Simulation summary

According to DFT (PBEsol), neutral Si on the Ir site (Si_Ir) in ThIrSi₃ (I4mm, tetragonal) (25-atom cell, from the pure elements) has a ΔEf of 3.75 eV.

At the HSE06 hybrid DFT level, the (110) surface of VSnO4 (I41md) (9.2 Å film) shows a net spin moment of 0.17 μB/atom.

At the DFT (PBEsol) level, BeCdSnPbAs₄ (I4̄, tetragonal) shows a ΔHf of -0.04 eV/atom.

According to HISS+SOC, the (0001) surface of hexagonal K₃Bi (P6₃/mmc, hexagonal) (16.3 Å film) has a theoretical E_gap of 0.28 eV.